Relaxed structures from a DFT study of these cases:
- MoO2Cl2 adsorbed on a full inhibitor layer of p-toluidine (bound by toluidine → C7H8N* + ½ H2; 5.6 per nm²) on bare TiN(100)
- the reaction MoO2Cl2 → MoO2Cl* + Cl* at a full inhibitor layer of p-toluidine (bound by toluidine → C7H8N* + ½ H2; 5.6 per nm²) on bare TiN(100)
- the reaction [C7H8N]* + MoO2Cl2 → Cl* + [C7H8N]MoO2Cl at a full inhibitor layer of p-toluidine (bound by toluidine → C7H8N* + ½ H2; 5.6 per nm²) on bare TiN(100)
- MoO2Cl2 adsorbed on a full inhibitor layer of p-toluidine (bound by toluidine → C7H8N* + ½ H2; 5.6 per nm²), less one molecule per cell, on bare TiN(100)
- the reaction MoO2Cl2 → MoO2Cl2* (between the inhibitors) at a full inhibitor layer of p-toluidine (bound by toluidine → C7H8N* + ½ H2; 5.6 per nm²), less one molecule per cell, on bare TiN(100)
- the reaction [C7H8N]* + MoO2Cl2 → Cl* + [C7H8N]MoO2Cl at a full inhibitor layer of p-toluidine (bound by toluidine → C7H8N* + ½ H2; 5.6 per nm²), less one molecule per cell, on bare TiN(100)

They can include metastable forms and reference structures, such as a clean host or a free molecule. Learned potentials proposed many of the starting structures, and made any amorphous part.

A slab (C63Cl2H72MoN89O2Ti80), relaxed in r2SCAN+rVV10 with the first 80 atoms held:
309
Lattice="13.3585 0 0 0 13.3585 0 0 0 32.5" pbc="T T F"
N 0 0 6
N 6.679 0 6
Ti 4.676 0.668 6
Ti 11.355 0.668 6
N 2.672 1.336 6
N 9.351 1.336 6
Ti 0.668 2.004 6
Ti 7.347 2.004 6
N 5.343 2.672 6
N 12.023 2.672 6
Ti 3.34 3.34 6
Ti 10.019 3.34 6
N 1.336 4.008 6
N 8.015 4.008 6
Ti 6.011 4.676 6
Ti 12.691 4.676 6
N 4.008 5.343 6
N 10.687 5.343 6
Ti 2.004 6.011 6
Ti 8.683 6.011 6
N 0 6.679 6
N 6.679 6.679 6
Ti 4.676 7.347 6
Ti 11.355 7.347 6
N 2.672 8.015 6
N 9.351 8.015 6
Ti 0.668 8.683 6
Ti 7.347 8.683 6
N 5.343 9.351 6
N 12.023 9.351 6
Ti 3.34 10.019 6
Ti 10.019 10.019 6
N 1.336 10.687 6
N 8.015 10.687 6
Ti 6.011 11.355 6
Ti 12.691 11.355 6
N 4.008 12.023 6
N 10.687 12.023 6
Ti 2.004 12.691 6
Ti 8.683 12.691 6
Ti 0 0 8.112
Ti 6.679 0 8.112
N 4.676 0.668 8.112
N 11.355 0.668 8.112
Ti 2.672 1.336 8.112
Ti 9.351 1.336 8.112
N 0.668 2.004 8.112
N 7.347 2.004 8.112
Ti 5.343 2.672 8.112
Ti 12.023 2.672 8.112
N 3.34 3.34 8.112
N 10.019 3.34 8.112
Ti 1.336 4.008 8.112
Ti 8.015 4.008 8.112
N 6.011 4.676 8.112
N 12.691 4.676 8.112
Ti 4.008 5.343 8.112
Ti 10.687 5.343 8.112
N 2.004 6.011 8.112
N 8.683 6.011 8.112
Ti 0 6.679 8.112
Ti 6.679 6.679 8.112
N 4.676 7.347 8.112
N 11.355 7.347 8.112
Ti 2.672 8.015 8.112
Ti 9.351 8.015 8.112
N 0.668 8.683 8.112
N 7.347 8.683 8.112
Ti 5.343 9.351 8.112
Ti 12.023 9.351 8.112
N 3.34 10.019 8.112
N 10.019 10.019 8.112
Ti 1.336 10.687 8.112
Ti 8.015 10.687 8.112
N 6.011 11.355 8.112
N 12.691 11.355 8.112
Ti 4.008 12.023 8.112
Ti 10.687 12.023 8.112
N 2.004 12.691 8.112
N 8.683 12.691 8.112
Ti 11.348 0.65 10.247
Ti 4.681 0.668 10.237
N 9.35 1.337 10.243
Ti 0.66 2.004 10.229
Ti 7.351 2.022 10.236
N 5.342 2.673 10.237
Ti 3.337 3.328 10.24
Ti 10.037 3.331 10.238
N 1.338 4.006 10.237
Ti 5.997 4.679 10.226
Ti 12.693 4.671 10.226
N 10.689 5.342 10.236
Ti 2.008 6.011 10.241
Ti 8.671 5.966 10.222
N 6.68 6.679 10.229
Ti 11.394 7.338 10.215
Ti 4.677 7.353 10.229
N 2.672 8.017 10.239
N 9.352 8.013 10.245
Ti 0.669 8.688 10.242
Ti 7.311 8.693 10.215
N 12.024 9.351 10.237
Ti 3.339 10.02 10.235
Ti 10.038 10.054 10.222
N 8.016 10.687 10.235
Ti 12.705 11.345 10.246
Ti 6.008 11.354 10.235
N 4.006 12.026 10.237
Ti 2.003 12.697 10.233
Ti 8.667 12.699 10.226
N 13.356 13.356 10.241
N 6.676 0.005 10.253
N 2.671 1.336 10.256
N 12.021 2.665 10.254
N 8.017 4.001 10.254
N 4.004 5.344 10.256
N 0.011 6.677 10.254
N 5.338 9.357 10.252
N 1.338 10.687 10.259
N 10.687 12.026 10.264
Ti 9.355 1.339 12.239
Ti 5.338 2.669 12.232
Ti 1.346 4.005 12.229
Ti 10.692 5.339 12.229
Ti 6.681 6.689 12.221
Ti 2.677 8.014 12.237
Ti 9.359 8.011 12.208
Ti 12.029 9.342 12.239
Ti 8.006 10.676 12.221
Ti 4.013 12.025 12.229
Ti 13.346 13.348 12.233
N 4.682 0.667 12.336
N 0.654 2.007 12.296
N 7.348 2.03 12.324
N 10.039 3.335 12.348
N 6.004 4.684 12.292
N 12.694 4.681 12.3
N 2.026 6.001 12.347
N 8.691 6.006 12.334
N 4.681 7.373 12.303
N 11.339 7.354 12.327
N 0.671 8.671 12.337
N 7.368 8.675 12.339
N 3.335 10.025 12.325
N 10.015 9.994 12.331
N 6.01 11.347 12.335
N 2.003 12.703 12.311
N 8.662 12.701 12.296
N 11.344 0.644 12.357
N 3.334 3.324 12.352
N 12.705 11.346 12.358
Ti 4.033 5.367 12.546
Ti 13.332 6.68 12.534
Ti 10.637 12.005 12.549
Ti 6.683 0.028 12.55
Ti 2.641 1.335 12.572
Ti 12.035 2.69 12.568
Ti 8.004 4.032 12.555
Ti 5.346 9.364 12.579
Ti 1.349 10.706 12.589
H 7.918 6.714 14.358
N 6.817 0.104 14.485
N 2.434 1.184 14.515
H 5.013 2.158 14.54
N 12.275 2.69 14.5
N 7.854 4.028 14.521
N 4.345 5.472 14.481
N 13.201 6.543 14.479
H 2.314 7.247 14.505
H 12.632 9.192 14.482
N 5.343 9.281 14.523
N 1.579 10.74 14.532
N 10.319 11.763 14.492
H 2.172 3.874 14.605
H 4.653 11.897 14.599
H 10.161 1.085 14.69
H 13.004 2.02 14.741
H 10.504 4.73 14.71
H 10.365 10.776 14.733
H 12.927 12.536 14.674
H 2.452 0.203 14.791
H 5.113 4.869 14.771
H 0.039 5.597 14.802
H 5.526 8.322 14.818
H 2.358 10.135 14.79
H 7.473 12.753 14.806
H 7.791 3.079 14.885
C 7.758 6.322 15.356
C 2.855 7.144 15.443
C 12.434 8.663 15.414
C 5.493 1.91 15.486
C 3.905 6.221 15.549
C 12.79 7.311 15.539
C 9.944 0.541 15.608
C 6.394 0.839 15.568
C 2.205 1.968 15.627
C 11.858 3.33 15.648
C 2.056 3.362 15.559
C 10.935 4.381 15.646
C 7.728 4.93 15.554
C 5.124 10.062 15.64
C 4.724 11.403 15.565
C 0.051 12.305 15.621
C 10.003 12.496 15.616
C 1.087 11.358 15.665
H 7.797 8.275 16.223
C 7.728 7.209 16.424
H 11.841 10.459 16.4
H 4.365 3.388 16.535
H 1.513 8.457 16.453
C 12.037 9.402 16.519
C 5.08 2.583 16.628
H 1.781 5.192 16.621
C 2.356 7.788 16.566
H 4.17 13.173 16.614
H 12.117 0.24 16.717
H 9.7 2.335 16.739
C 1.885 4.118 16.708
C 4.474 12.139 16.711
C 9.75 1.253 16.781
C 10.532 4.972 16.833
H 9.882 5.834 16.796
C 4.461 6.035 16.828
C 12.779 6.77 16.837
C 12.918 12.876 16.784
C 6.833 0.478 16.852
C 2.142 1.385 16.905
H 13.104 2.137 16.917
C 12.362 2.922 16.893
C 7.617 4.49 16.889
H 5.292 5.352 16.935
C 5.286 9.518 16.926
H 9.744 10.772 16.885
C 1.6 11.034 16.933
C 9.772 11.856 16.851
H 7.476 12.972 16.944
H 2.217 0.309 16.99
H 13.095 5.744 16.969
H 5.574 8.48 17.015
H 2.416 10.327 17.001
H 7.617 3.424 17.084
C 7.618 6.766 17.741
C 2.868 7.554 17.842
C 11.972 8.841 17.793
C 5.544 2.233 17.895
C 7.546 5.384 17.941
C 3.946 6.673 17.94
C 12.384 7.515 17.928
C 9.648 0.616 18.02
C 6.432 1.163 17.978
C 1.987 2.153 18.045
C 1.859 3.538 17.977
C 4.616 11.591 17.985
C 0.063 12.542 18.042
C 9.644 12.582 18.023
C 11.928 3.496 18.071
C 10.986 4.52 18.074
C 5.044 10.267 18.063
C 1.089 11.601 18.087
H 7.837 8.736 18.576
H 1.329 8.681 18.823
H 11.604 10.698 18.804
H 6.808 0.85 18.946
H 4.717 3.956 18.876
H 4.394 6.48 18.912
H 12.404 7.062 18.913
C 7.566 7.727 18.889
H 1.94 1.657 19.01
H 12.347 3.152 19.012
H 7.46 5 18.952
H 0.968 5.189 19.025
C 2.295 8.23 19.049
C 11.497 9.629 18.973
H 5.174 9.804 19.036
H 1.511 11.315 19.045
H 9.517 12.053 18.961
H 3.748 13.284 18.977
H 12.638 0.874 19.099
H 8.903 2.296 19.131
C 5.111 2.97 19.125
C 1.672 4.373 19.206
H 10.151 6.147 19.206
H 10.436 9.43 19.175
C 4.31 12.382 19.219
C 9.506 1.398 19.289
H 6.559 7.784 19.316
C 12.899 13.19 19.288
C 10.518 5.132 19.359
H 2.957 9.025 19.411
H 2.613 4.835 19.522
H 10.479 1.73 19.663
H 4.319 2.43 19.655
H 8.234 7.428 19.701
H 5.223 12.692 19.735
H 11.997 12.699 19.664
H 5.941 3.09 19.826
H 9.702 4.552 19.802
H 2.162 7.524 19.872
H 12.042 9.369 19.882
H 3.73 11.792 19.934
H 1.303 3.774 20.04
H 9.044 0.798 20.075
H 11.321 5.162 20.099
H 0.281 13.155 20.09
Cl 7.443 10.966 20.678
O 10.53 11.643 21.398
Mo 9.246 10.759 22.054
Cl 9.768 8.545 22.165
O 8.867 11.347 23.585

A slab (C63Cl2H72MoN89O2Ti80), relaxed in r2SCAN+rVV10 with the first 80 atoms held:
309
Lattice="13.3585 0 0 0 13.3585 0 0 0 32.5" pbc="T T F"
N 0 0 6
N 6.679 0 6
Ti 4.676 0.668 6
Ti 11.355 0.668 6
N 2.672 1.336 6
N 9.351 1.336 6
Ti 0.668 2.004 6
Ti 7.347 2.004 6
N 5.343 2.672 6
N 12.023 2.672 6
Ti 3.34 3.34 6
Ti 10.019 3.34 6
N 1.336 4.008 6
N 8.015 4.008 6
Ti 6.011 4.676 6
Ti 12.691 4.676 6
N 4.008 5.343 6
N 10.687 5.343 6
Ti 2.004 6.011 6
Ti 8.683 6.011 6
N 0 6.679 6
N 6.679 6.679 6
Ti 4.676 7.347 6
Ti 11.355 7.347 6
N 2.672 8.015 6
N 9.351 8.015 6
Ti 0.668 8.683 6
Ti 7.347 8.683 6
N 5.343 9.351 6
N 12.023 9.351 6
Ti 3.34 10.019 6
Ti 10.019 10.019 6
N 1.336 10.687 6
N 8.015 10.687 6
Ti 6.011 11.355 6
Ti 12.691 11.355 6
N 4.008 12.023 6
N 10.687 12.023 6
Ti 2.004 12.691 6
Ti 8.683 12.691 6
Ti 0 0 8.112
Ti 6.679 0 8.112
N 4.676 0.668 8.112
N 11.355 0.668 8.112
Ti 2.672 1.336 8.112
Ti 9.351 1.336 8.112
N 0.668 2.004 8.112
N 7.347 2.004 8.112
Ti 5.343 2.672 8.112
Ti 12.023 2.672 8.112
N 3.34 3.34 8.112
N 10.019 3.34 8.112
Ti 1.336 4.008 8.112
Ti 8.015 4.008 8.112
N 6.011 4.676 8.112
N 12.691 4.676 8.112
Ti 4.008 5.343 8.112
Ti 10.687 5.343 8.112
N 2.004 6.011 8.112
N 8.683 6.011 8.112
Ti 0 6.679 8.112
Ti 6.679 6.679 8.112
N 4.676 7.347 8.112
N 11.355 7.347 8.112
Ti 2.672 8.015 8.112
Ti 9.351 8.015 8.112
N 0.668 8.683 8.112
N 7.347 8.683 8.112
Ti 5.343 9.351 8.112
Ti 12.023 9.351 8.112
N 3.34 10.019 8.112
N 10.019 10.019 8.112
Ti 1.336 10.687 8.112
Ti 8.015 10.687 8.112
N 6.011 11.355 8.112
N 12.691 11.355 8.112
Ti 4.008 12.023 8.112
Ti 10.687 12.023 8.112
N 2.004 12.691 8.112
N 8.683 12.691 8.112
N 6.675 0.011 10.245
N 13.357 0 10.232
Ti 4.68 0.671 10.232
Ti 11.354 0.662 10.237
N 9.351 1.339 10.238
Ti 0.661 2.005 10.224
Ti 7.351 2.024 10.234
N 5.344 2.677 10.239
Ti 3.338 3.329 10.238
Ti 10.027 3.339 10.245
N 1.338 4.005 10.235
Ti 6.014 4.686 10.227
Ti 12.695 4.67 10.223
N 10.681 5.343 10.244
Ti 2.01 6.007 10.234
Ti 8.652 5.988 10.242
N 0.009 6.674 10.25
Ti 4.695 7.339 10.236
Ti 11.374 7.338 10.217
N 2.678 8.012 10.238
Ti 0.668 8.674 10.23
N 12.02 9.351 10.232
Ti 3.323 10.023 10.229
Ti 10.011 10.04 10.214
N 8.015 10.69 10.237
Ti 12.708 11.349 10.23
Ti 6.023 11.358 10.216
N 4.008 12.025 10.234
N 10.693 12.027 10.249
Ti 2.002 12.702 10.219
Ti 8.674 12.699 10.208
N 2.673 1.338 10.253
N 12.018 2.668 10.254
N 8.02 4.005 10.255
N 4.006 5.339 10.26
N 6.681 6.683 10.273
N 9.352 8.01 10.268
Ti 7.339 8.685 10.254
N 5.334 9.356 10.258
N 1.334 10.684 10.25
Ti 9.358 1.329 12.226
Ti 5.336 2.673 12.227
Ti 1.342 3.996 12.222
Ti 10.694 5.338 12.231
Ti 2.659 8.013 12.22
Ti 12.046 9.339 12.215
Ti 3.999 12.032 12.216
Ti 13.357 13.354 12.219
N 11.35 0.644 12.347
N 4.68 0.672 12.338
N 0.657 2.007 12.291
N 7.351 2.024 12.311
N 6.013 4.666 12.316
N 12.694 4.674 12.291
N 11.369 7.348 12.276
N 4.652 7.367 12.3
N 0.663 8.658 12.342
N 7.349 8.714 12.305
N 3.319 10.026 12.316
N 10.042 10.016 12.272
Ti 8.032 10.783 12.333
N 12.718 11.348 12.341
N 5.982 11.368 12.291
N 2.003 12.701 12.287
N 8.677 12.721 12.285
N 3.325 3.31 12.355
N 10.048 3.332 12.361
N 2.026 5.998 12.351
N 8.693 5.97 12.362
Ti 6.663 6.613 12.419
Ti 9.375 8.033 12.382
Ti 5.333 9.384 12.473
Ti 10.69 12.017 12.546
Ti 6.658 0.034 12.558
Ti 2.646 1.326 12.573
Ti 12.031 2.688 12.584
Ti 3.999 5.355 12.564
Ti 13.337 6.666 12.557
Ti 1.338 10.708 12.575
Ti 8.021 3.99 12.692
O 7.853 10.531 14.216
O 6.785 7.084 14.266
N 2.418 1.028 14.504
N 12.329 2.635 14.504
N 4.348 5.34 14.49
N 13.203 6.385 14.487
N 1.538 10.73 14.51
N 10.464 11.723 14.454
N 6.814 13.331 14.481
H 13.124 2.008 14.633
N 7.888 3.656 14.622
Mo 7.388 8.799 14.568
N 5.23 9.211 14.569
H 10.413 10.714 14.585
H 2.398 0.027 14.692
H 7.75 2.645 14.677
H 5.208 4.821 14.66
H 13.301 5.393 14.701
H 4.92 8.244 14.689
H 12.783 9.026 14.746
H 2.355 10.156 14.722
H 7.443 12.547 14.676
H 5.011 1.963 14.844
H 2.268 3.699 14.817
H 2.305 7.057 14.813
Cl 9.709 8.042 14.78
H 4.705 11.87 14.832
H 10.245 1.007 14.92
H 12.893 12.535 14.876
H 10.505 4.571 15.094
H 8.247 6.172 15.374
C 12.906 7.07 15.644
C 10.131 12.332 15.639
C 6.378 0.504 15.673
C 2.235 1.72 15.684
C 2.151 3.119 15.73
C 11.932 3.085 15.749
C 3.932 5.918 15.666
C 2.849 6.809 15.722
C 12.655 8.445 15.657
C 4.799 9.914 15.723
C 1.025 11.204 15.703
C 4.587 11.284 15.742
C 10.056 0.366 15.779
C 5.445 1.547 15.751
C 0 12.156 15.782
C 10.985 4.091 15.944
C 7.844 4.165 15.919
C 7.99 5.524 16.187
H 9.909 10.469 16.687
H 13.26 1.749 16.755
C 12.292 9.085 16.83
H 12.098 10.148 16.811
C 9.914 11.547 16.785
H 7.545 12.49 16.833
C 2.132 1.026 16.902
H 7.661 2.254 16.873
C 12.518 2.52 16.89
C 1.992 3.774 16.94
H 1.908 4.851 16.948
H 5.43 4.935 16.86
H 13.122 5.341 16.898
C 4.572 5.596 16.879
C 12.869 6.392 16.874
C 2.398 7.295 16.94
H 4.936 8.152 16.922
C 4.719 9.21 16.927
Cl 7.591 9.226 16.868
H 2.325 9.97 16.867
C 1.542 10.713 16.909
C 4.328 11.925 16.944
H 4.177 12.993 16.944
H 2.153 13.305 16.891
C 6.859 13.327 16.878
C 9.87 0.933 17.029
C 5.036 2.03 16.983
H 4.337 2.854 17.021
C 7.688 3.32 17.024
H 1.563 7.982 16.958
C 12.898 12.585 17.017
H 9.852 2.009 17.119
H 12.112 13.323 17.058
C 10.675 4.506 17.229
H 10 5.334 17.356
C 7.867 6.025 17.47
H 7.996 7.084 17.632
C 12.516 7.043 18.038
C 12.192 8.4 18.038
C 9.728 12.127 18.025
C 6.447 0.465 18.099
C 1.994 1.697 18.102
C 4.098 6.078 18.086
C 2.986 6.919 18.148
C 4.482 9.86 18.121
C 1.076 11.152 18.132
C 9.735 0.153 18.18
C 5.518 1.5 18.182
C 12.173 2.921 18.163
C 1.931 3.085 18.152
C 4.288 11.236 18.154
C 0.068 12.106 18.217
C 7.583 3.827 18.31
C 11.234 3.926 18.364
C 7.629 5.193 18.562
H 9.568 11.487 18.888
H 6.855 0.029 19.005
H 1.903 1.121 19.019
H 12.659 2.456 19.014
H 4.609 5.791 19.001
H 12.485 6.484 18.968
H 4.468 9.287 19.042
H 1.51 10.746 19.04
H 7.449 3.138 19.135
H 11.616 10.155 19.125
C 11.767 9.091 19.298
H 3.365 12.792 19.311
C 1.755 3.817 19.446
H 0.957 4.561 19.366
C 2.436 7.417 19.45
H 2.129 8.462 19.372
C 4.04 11.946 19.449
C 9.603 0.791 19.529
H 8.815 1.547 19.535
C 5.069 2.05 19.502
H 4.951 3.135 19.453
C 12.937 12.612 19.54
H 12.946 0.345 19.572
H 2.664 4.355 19.731
C 10.843 4.375 19.739
H 10.548 5.425 19.742
H 1.547 6.85 19.745
H 10.828 8.673 19.677
H 11.905 12.307 19.733
H 10.528 1.3 19.816
H 4.102 1.638 19.802
C 7.478 5.756 19.943
H 4.968 12.341 19.872
H 6.681 6.504 19.979
H 9.986 3.805 20.114
H 12.514 8.978 20.09
H 3.604 11.272 20.19
H 9.375 0.049 20.297
H 5.786 1.815 20.292
H 1.502 3.131 20.257
H 8.391 6.262 20.272
H 3.168 7.327 20.255
H 11.663 4.241 20.449
H 0.2 12.239 20.356
H 7.249 4.976 20.67

A slab (C63Cl2H72MoN89O2Ti80), relaxed in r2SCAN+rVV10 with the first 80 atoms held:
309
Lattice="13.3585 0 0 0 13.3585 0 0 0 32.5" pbc="T T F"
N 0 0 6
N 6.679 0 6
Ti 4.676 0.668 6
Ti 11.355 0.668 6
N 2.672 1.336 6
N 9.351 1.336 6
Ti 0.668 2.004 6
Ti 7.347 2.004 6
N 5.343 2.672 6
N 12.023 2.672 6
Ti 3.34 3.34 6
Ti 10.019 3.34 6
N 1.336 4.008 6
N 8.015 4.008 6
Ti 6.011 4.676 6
Ti 12.691 4.676 6
N 4.008 5.343 6
N 10.687 5.343 6
Ti 2.004 6.011 6
Ti 8.683 6.011 6
N 0 6.679 6
N 6.679 6.679 6
Ti 4.676 7.347 6
Ti 11.355 7.347 6
N 2.672 8.015 6
N 9.351 8.015 6
Ti 0.668 8.683 6
Ti 7.347 8.683 6
N 5.343 9.351 6
N 12.023 9.351 6
Ti 3.34 10.019 6
Ti 10.019 10.019 6
N 1.336 10.687 6
N 8.015 10.687 6
Ti 6.011 11.355 6
Ti 12.691 11.355 6
N 4.008 12.023 6
N 10.687 12.023 6
Ti 2.004 12.691 6
Ti 8.683 12.691 6
Ti 0 0 8.112
Ti 6.679 0 8.112
N 4.676 0.668 8.112
N 11.355 0.668 8.112
Ti 2.672 1.336 8.112
Ti 9.351 1.336 8.112
N 0.668 2.004 8.112
N 7.347 2.004 8.112
Ti 5.343 2.672 8.112
Ti 12.023 2.672 8.112
N 3.34 3.34 8.112
N 10.019 3.34 8.112
Ti 1.336 4.008 8.112
Ti 8.015 4.008 8.112
N 6.011 4.676 8.112
N 12.691 4.676 8.112
Ti 4.008 5.343 8.112
Ti 10.687 5.343 8.112
N 2.004 6.011 8.112
N 8.683 6.011 8.112
Ti 0 6.679 8.112
Ti 6.679 6.679 8.112
N 4.676 7.347 8.112
N 11.355 7.347 8.112
Ti 2.672 8.015 8.112
Ti 9.351 8.015 8.112
N 0.668 8.683 8.112
N 7.347 8.683 8.112
Ti 5.343 9.351 8.112
Ti 12.023 9.351 8.112
N 3.34 10.019 8.112
N 10.019 10.019 8.112
Ti 1.336 10.687 8.112
Ti 8.015 10.687 8.112
N 6.011 11.355 8.112
N 12.691 11.355 8.112
Ti 4.008 12.023 8.112
Ti 10.687 12.023 8.112
N 2.004 12.691 8.112
N 8.683 12.691 8.112
N 6.675 0.012 10.244
N 13.356 0 10.232
Ti 4.68 0.671 10.231
Ti 11.353 0.661 10.236
N 9.352 1.339 10.237
Ti 0.66 2.006 10.224
Ti 7.351 2.024 10.233
N 5.344 2.677 10.239
Ti 3.338 3.328 10.238
Ti 10.028 3.338 10.244
N 1.338 4.005 10.235
Ti 6.013 4.686 10.227
Ti 12.695 4.671 10.224
N 10.681 5.344 10.243
Ti 2.01 6.007 10.235
Ti 8.652 5.988 10.243
N 0.009 6.674 10.25
Ti 4.695 7.34 10.237
Ti 11.375 7.338 10.218
N 2.678 8.012 10.237
Ti 0.668 8.674 10.23
N 12.021 9.351 10.232
Ti 3.322 10.022 10.229
Ti 10.012 10.041 10.212
N 1.334 10.684 10.249
N 8.015 10.69 10.236
Ti 12.708 11.348 10.23
Ti 6.022 11.358 10.214
N 4.008 12.025 10.234
N 10.693 12.027 10.248
Ti 2.002 12.703 10.219
Ti 8.674 12.7 10.208
N 2.673 1.338 10.252
N 12.018 2.668 10.253
N 8.02 4.006 10.255
N 4.007 5.339 10.261
N 6.682 6.683 10.274
N 9.352 8.011 10.268
Ti 7.338 8.686 10.251
N 5.334 9.356 10.259
Ti 9.361 1.328 12.227
Ti 5.334 2.673 12.227
Ti 1.344 3.995 12.222
Ti 10.69 5.34 12.231
Ti 2.657 8.014 12.221
Ti 12.049 9.338 12.215
Ti 4 12.031 12.217
Ti 13.355 13.354 12.219
N 11.351 0.644 12.346
N 4.68 0.673 12.337
N 0.657 2.006 12.29
N 7.351 2.022 12.307
N 6.013 4.667 12.318
N 12.694 4.675 12.292
N 11.369 7.348 12.278
N 4.652 7.367 12.3
N 0.664 8.658 12.342
N 7.348 8.716 12.306
N 3.319 10.027 12.316
N 10.042 10.016 12.271
Ti 8.028 10.785 12.333
N 12.719 11.347 12.34
N 5.982 11.369 12.29
N 2.004 12.701 12.288
N 8.677 12.721 12.285
N 3.324 3.309 12.354
N 10.05 3.331 12.359
N 2.027 5.998 12.35
N 8.693 5.97 12.365
Ti 6.666 6.613 12.42
Ti 9.374 8.039 12.381
Ti 5.335 9.382 12.475
Ti 10.688 12.012 12.546
Ti 6.659 0.035 12.557
Ti 2.645 1.324 12.574
Ti 12.032 2.69 12.584
Ti 4.001 5.358 12.563
Ti 13.335 6.663 12.56
Ti 1.339 10.711 12.578
Ti 8.02 3.985 12.683
O 7.848 10.539 14.214
O 6.785 7.092 14.269
N 2.416 1.031 14.504
N 12.332 2.635 14.503
N 4.35 5.34 14.489
N 13.205 6.387 14.488
N 1.535 10.734 14.512
N 10.466 11.721 14.454
N 6.81 13.338 14.478
H 13.124 2.005 14.632
N 7.89 3.628 14.61
Mo 7.377 8.809 14.569
N 5.222 9.218 14.571
H 10.417 10.712 14.591
H 2.395 0.03 14.695
H 7.742 2.62 14.677
H 5.209 4.819 14.662
H 13.306 5.397 14.706
H 4.91 8.252 14.692
H 12.784 9.029 14.739
H 2.35 10.159 14.725
H 7.441 12.557 14.676
H 5.004 1.97 14.835
H 2.267 3.702 14.811
H 2.306 7.057 14.805
Cl 9.705 8.063 14.781
H 4.696 11.879 14.828
H 10.248 1.006 14.9
H 12.888 12.539 14.875
H 10.517 4.58 15.093
H 8.298 6.141 15.304
C 12.905 7.075 15.643
C 10.13 12.337 15.635
C 6.371 0.515 15.669
C 5.439 1.558 15.744
C 2.232 1.726 15.682
C 2.147 3.124 15.725
C 11.935 3.085 15.749
C 3.934 5.924 15.663
C 2.85 6.814 15.715
C 12.654 8.45 15.652
C 4.788 9.924 15.723
C 1.021 11.21 15.704
C 4.579 11.294 15.739
C 10.054 0.372 15.763
C 13.354 12.161 15.781
C 10.992 4.096 15.943
C 7.85 4.159 15.897
C 8.021 5.521 16.133
H 9.906 10.482 16.696
H 13.255 1.744 16.754
C 12.286 9.094 16.821
H 12.091 10.157 16.798
C 9.91 11.561 16.786
H 7.537 12.504 16.833
C 2.128 1.035 16.902
H 7.637 2.274 16.892
C 12.516 2.516 16.889
C 1.987 3.783 16.932
H 1.905 4.86 16.938
H 5.436 4.95 16.86
H 13.124 5.351 16.905
C 4.575 5.608 16.877
C 12.868 6.402 16.876
C 2.397 7.303 16.932
H 1.563 7.989 16.946
H 4.927 8.164 16.924
C 4.71 9.222 16.927
Cl 7.577 9.257 16.869
H 2.32 9.977 16.869
C 1.538 10.72 16.91
C 4.323 11.937 16.941
H 4.174 13.005 16.94
H 2.15 13.313 16.894
C 6.853 13.342 16.875
C 9.859 0.949 17.007
C 5.03 2.045 16.975
H 4.331 2.869 17.009
C 7.677 3.343 17.019
C 12.891 12.59 17.016
H 9.837 2.026 17.088
H 12.103 13.325 17.056
C 10.682 4.51 17.228
H 10.012 5.342 17.355
C 7.903 6.053 17.402
H 8.059 7.112 17.542
C 12.511 7.057 18.037
C 12.184 8.412 18.032
C 9.716 12.151 18.02
C 6.442 0.485 18.095
C 1.991 1.709 18.1
C 1.927 3.098 18.147
C 4.099 6.092 18.082
C 2.984 6.93 18.141
C 4.474 9.874 18.121
C 1.071 11.16 18.133
C 9.718 0.179 18.164
C 5.512 1.519 18.175
C 12.169 2.916 18.163
C 4.285 11.25 18.153
C 0.061 12.112 18.216
C 7.571 3.882 18.292
C 11.234 3.924 18.363
C 7.641 5.252 18.512
H 9.55 11.518 18.887
H 6.851 0.053 19.003
H 1.902 1.137 19.019
H 12.65 2.446 19.014
H 4.611 5.811 18.998
H 12.48 6.501 18.969
H 4.462 9.303 19.043
H 1.505 10.755 19.041
H 7.419 3.215 19.133
H 11.595 10.169 19.108
H 2.092 8.464 19.349
C 11.752 9.107 19.287
H 3.345 12.791 19.316
H 4.926 3.155 19.436
C 1.749 3.833 19.438
H 0.942 4.567 19.359
C 2.432 7.43 19.441
C 4.043 11.963 19.447
C 9.574 0.827 19.506
H 8.864 1.655 19.468
C 5.063 2.073 19.493
C 12.927 12.615 19.539
H 12.971 0.347 19.587
H 2.654 4.383 19.714
C 10.842 4.374 19.738
H 10.567 5.43 19.744
H 10.816 8.685 19.667
H 11.883 12.341 19.712
H 10.526 1.244 19.848
H 4.105 1.647 19.803
H 1.564 6.841 19.754
H 4.969 12.385 19.848
C 7.494 5.853 19.877
H 6.72 6.626 19.885
H 9.971 3.819 20.104
H 12.498 9.004 20.081
H 8.418 6.338 20.205
H 3.174 7.376 20.24
H 3.638 11.284 20.201
H 9.233 0.112 20.257
H 5.789 1.857 20.281
H 1.51 3.149 20.254
H 0.166 12.212 20.359
H 11.654 4.22 20.454
H 7.231 5.097 20.62
